DFT results

DFT (r2SCAN) gives a neutral Nb monovacancy (V_Nb) in Ga₃Nb₄Ta (C2/c) (simulation box of 32 atoms) an average outward breathing displacement of the defect's nearest neighbours of -0.004 Å and a greatest distance moved by any host atom of 0.101 Å. DFT (r2SCAN) gives Pd₉MnCa₂ (P4/mmm) a DOS near EF (about ±0.4 eV) of 0.725 states/eV per atom, a spin polarisation in the vicinity of the Fermi level of -8.82 % and a largest on-site spin moment of 4.283 Bohr magnetons.